Simulation summary

Calculations on TlSbTe2 (R-3m) with r²SCAN+rVV10 yield a rms displacement along one axis at 298 K (Tl) of 0.149 Å, a rms displacement along one axis at 298 K (Sb) of 0.129 Å and a rms displacement along one axis at 298 K (Te) of 0.106 Å.
With r²SCAN and HSE06, we obtain for melilite-type Gd2Be2GeO7 a highest polar longitudinal frequency of 1019 cm-1.
With r²SCAN, we obtain for Sc4Hf3O12 (P-1) a volume of 11.6 Å³ per atom.
With HSE06+SOC, we obtain for p-type conduction in SrZrO3 (Cmcm) a Seebeck coefficient at 300 K (doping 1e+18 per cm³) of 671 μV/K, a Seebeck coefficient at 300 K (doping 1e+19 per cm³) of 473 μV/K, a Seebeck coefficient at 300 K (doping 1e+20 per cm³) of 279 μV/K and a Seebeck coefficient at 300 K (doping 1e+21 per cm³) of 119 μV/K.
With HSE06+SOC, we obtain for CB electrons in Ag3InAl2Se6 (I-4) a highest power factor over relaxation time (300 K) of 1.6 ×10¹⁰ W/(m K² s), a highest power factor over relaxation time (600 K) of 4.2 ×10¹⁰ W/(m K² s) and a highest power factor over relaxation time (900 K) of 7.2 ×10¹⁰ W/(m K² s).
With r²SCAN+rVV10, we obtain for Rb2Ba3Cu2Sb2S10 (C2/m) (temp. 300 K) a lattice thermal conductivity of 0.59 W/(m K), an isotopically pure lattice thermal conductivity of 0.60 W/(m K), a lattice thermal conductivity in 100 nm grains of 0.52 W/(m K), a lattice thermal diffusivity of 0.39 mm²/s, an isochoric heat capacity of 1.52 MJ/(m³ K) and a heat capacity weighted anharmonic linewidth percent of frequency of 6.9.
With r²SCAN, we obtain for CuBS2 (P21) a volume of 15.8 Å³ per atom.
With r²SCAN+SOC, we obtain for p-type conduction in NaGaO2 (Pna21) a Seebeck coefficient at 900 K (doping 1e+18 per cm³) of 886 μV/K, a Seebeck coefficient at 900 K (doping 1e+19 per cm³) of 688 μV/K, a Seebeck coefficient at 900 K (doping 1e+20 per cm³) of 490 μV/K and a Seebeck coefficient at 900 K (doping 1e+21 per cm³) of 294 μV/K.